First-principles data

Calculations on the (100) surface of BaZrIr (P4/nmm) (11.7 Å film) with DFT-HSE06 (remark: doubtful: it includes the strain energy of another functional's geometry) yield a surface energy of 1.0 J m⁻². With HSEsol, we obtain for the (100) surface of Sr5S4Se (C2/m, No. 12) (12.3 Å thick) (remark: doubtful: it includes the strain energy of another functional's geometry) a surface energy of 1.2 J m⁻².